Calculations on the Sr$_3$P$_{14}$ (010) surface (space group P2$_1$/c) (outermost layer half a plane of SrP$_2$, subsurface P) with r²SCAN yield a theoretical surface band gap of 1.90 eV.